Calculated properties

[HISS] interstitial H near the interface of Si3N4 on Si(111), 0.6 Å into the amorphous Si3N4 from interface 1, bonded to 1 N at charge +1, bonded to 1 Si at charge -1 (remark: one site in one model; one charge is only metastable; its depth differs with its charge; the same calculation in HSE06 missed its lab check): trap energy ET − EV for the +1/-1 transition, referenced to the Si valence band = 2.12 eV
[TASK] Hf_Si near the HfO₂/Si(001) interface, 2.7 Å into the Si from interface 2, the lower (001) face of Si against HfO2, at a site bonded to 4 Si (remark: one site in one model; one charge is only metastable; includes a wider rearrangement of the stack; not converged with the cell's size; its depth differs with its charge): trap energy ET − EV for the +2/+1 transition, referenced to the Si valence band = -0.23 eV